HSE06 run on monoclinic ZrO2, F substitutional on O (F_O), charge 0, spin 1/2, on the O site with 3 Zr at a mean 2.09 Å, about C1 symmetry, nucleus: Zr with 7 O at 2.06 to 2.25 Å, 3.41 Å from the atom with the most spin (remark: hardly checked against measurements for such a metal; much of the isotropic part may be the PAW potential's error; the isotropic part is numerically unsure by about 3 MHz; the orbital term is left out, and may be large; the isotropic part lacks core polarization) finished: isotropic hyperfine parameter a for zirconium-91 = -5.92 MHz